DFT results

With r²SCAN+rVV10, we obtain for a lone tin adatom on the graphene surface a nearest-neighbour distance to C at the saddle point for the most facile hop of 2.85 Å, a transition-state height above the clean surface's topmost atom, for the lowest-barrier hop of 2.82 Å, a q_Bader at the saddle point of the easiest hop of 0.13 e and a magnitude of the Hirshfeld atomic spin population N↑ − N↓ of the adatom at the easiest hop's saddle point of 1.60 μB.
With r²SCAN+rVV10, we obtain for a single Ir adatom on uncoated TiC(100) a nearest-neighbour distance to C at the preferred adsorption site of 2.04 Å, an elevation above the unadsorbed surface's outermost atom at the energetically lowest site of 1.58 Å, a QTAIM (Bader) charge at the minimum-energy site of -0.14 e and a magnitude of the adatom's Hirshfeld magnetic moment (spin only) at the lowest-energy site of 0.00 μB.
With r²SCAN+rVV10, we obtain for a lone cobalt atom on ruthenium (0001) carrying 25% of a monolayer of carbon (remark: the added element's arrangement is assumed) a nearest-neighbour distance to C at the preferred adsorption site of 1.89 Å, an elevation above the unadsorbed surface's outermost atom at the energetically lowest site of 0.93 Å, a QTAIM (Bader) charge at the minimum-energy site of 0.51 e and a magnitude of the adatom's Hirshfeld magnetic moment (spin only) at the lowest-energy site of 2.04 μB.
Calculations on a single Ru adatom on bare TaC(100) with r²SCAN+rVV10 yield a nearest-neighbour distance to C at the preferred adsorption site of 1.85 Å, an elevation above the unadsorbed surface's outermost atom at the energetically lowest site of 1.67 Å, a QTAIM (Bader) charge at the minimum-energy site of -0.41 e and a magnitude of the adatom's Hirshfeld magnetic moment (spin only) at the lowest-energy site of 0.00 μB.